First-principles data

PET-OMat-S (machine-learned potential) gives W$_{3}$VS$_{8}$ [P$\bar{6}$m2] (remark: doubtful: it includes the strain energy of another functional's geometry) an enthalpy of formation of -0.81 eV per atom.

r2SCAN meta-GGA gives Hf$_{2}$ZrSSe$_{5}$ [P3m1] (+1.5% biaxial strain parallel to (0001)) a computed bandgap of 0.64 eV.

rev-vdW-DF2 predicts that ordered InSe$_{0.5}$S$_{0.5}$ [Pm] has an enthalpy of formation of -0.54 eV per atom.

HSE03 gives CdI2-type MgI$_{2}$ [P$\bar{3}$m1] (+1.6% (0001) biaxial strain, out-of-plane dimension fixed) a computed minimum direct energy gap of 4.291 eV.

MACE-MPA-0 (machine-learned potential) predicts that ScAgO$_{3}$ [P6$_{3}$cm] has a cell volume per atom of 12.7 Å³/atom.

SevenNet-l3i5+D3(BJ) (machine-learned potential) gives GaAlP2 [P3m1] (at 1 GPa) a cell volume per atom of 20.0 Å³/atom.

DFT (PBEsol) gives ZrNb3C2N2 [P-3m1] (P-3m1 order with 12% unlike pairs) an enthalpy of formation of -1.05 eV per atom.

DFT (PBE) predicts that cubic PbTiO3 [Pm-3m] has a Voigt–Reuss–Hill shear modulus of 91.02 GPa, an E$_{Hill}$ of 232.2 GPa, an elastic stiffness constant C$_{12}$ of 117.4 GPa, an elastic stiffness constant C$_{44}$ of 97.15 GPa and a polycrystalline transverse sound velocity of 3.362 km s⁻¹. When it is measured, the C44 is 62 GPa (cubic paraelectric, 783 K). When PbTiO3 (P4mm) is measured, the Young's modulus is 81 GPa (298 K).

PBE+D3(BJ) gives BiSI [Pnma] (on the lattice of BiSBr) a mean distance to the closest neighbouring atom of 2.822 angstrom and an average distance from the I site to its 2 nearest neighbors of 3.197 angstrom.

rev-vdW-DF2 predicts that ZrSnPtSe$_{6}$ [R3] (+1.6% (0001) biaxial strain, out-of-plane dimension fixed) has a mean distance to the closest neighbouring atom of 2.594 angstrom, a shortest Sn–neighbor distance in the first coordination shell of 2.740 angstrom and a longest Sn bond length in the first coordination shell of 2.771 angstrom.

RPBE predicts that Co2NiAl [I4/mmm] (+2.25% shear strain between [100] and [001]) has an average DOS within approximately ±0.2 eV of the Fermi level of 1.123 states/eV per atom, a mean Fermi speed of 2.353 10⁵ m/s, a degree of spin polarisation around E$_{F}$ of -69.18 % and a maximum local spin moment of 1.293 μB.

r2SCAN+rVV10 predicts that Fe$_{2}$CoNi [P4/mmm] has a magnetization M of 1.97 μB/atom.

SevenNet-0+D3(BJ) (machine-learned potential) gives NaBeSb [P6$_{3}$/mmc] (-1.6% biaxial strain parallel to (0001)) a strain-induced change in total energy of 4.990 meV per atom and a mean in-plane stress (negative in compression) of -2.291 GPa.

DFT (PBE) gives RuCoPdNi [Pmmm] (+1.5% biaxial strain parallel to (001)) a cell volume per atom of 13.2 Å³/atom.

DFT-LDA predicts that MgPb [P4/mmm] (+2.4% biaxial strain parallel to (001)) (remark: doubtful; without LO-TO splitting) has a highest optical phonon frequency at Γ of 173 cm⁻¹.

SCAN predicts that TaNiGa2 [I4/mmm] (on the lattice of TaNiAl2) has an average DOS within approximately ±0.2 eV of the Fermi level of 0.997 states/eV per atom, a mean Fermi speed of 2.386 10⁵ m/s, a degree of spin polarisation around E$_{F}$ of -9.70 % and a maximum local spin moment of 0.403 μB.